Calculated properties

At the revPBE+D3(BJ) level, Zn2GeSiN4 [Pc] shows a reciprocal of the direction-averaged inverse hole effective mass of 1.078 m0. According to DFT-PBEsol, Ba4P2FCl [C2/m] (remark: doubtful) has a reciprocal of the direction-averaged inverse hole effective mass of 1.364 m0.